First-principles data

| compound | system | functional | remark | vacancy binding energy, E_b, with a neighbouring Cu vacancy (positive if attractive) [eV] | energy barrier for hopping into an adjacent Cu vacancy [eV] |
|---|---|---|---|---|---|
| substitutional P on the Cu site in amorphous Cu50Zr50 | averaged over sites | PBEsol on r2SCAN geometries | not checked against measurements; a learned potential made the glass; only 1 site gave a value; sites were chosen for an easy hop of the host's atom | 0.06 | 0.33 |